{"compound": "copper solute at the Σ7 CSL symmetric tilt boundary (321)[-111] in fcc aluminum", "system": "area per solute atom of 1.19 nm²", "method": "r2SCAN meta-GGA", "remark": "this method missed its lab check", "impurity segregation energy from substitutional solution in bulk aluminum, energetically most favourable site (negative if bound) [eV]": -0.45}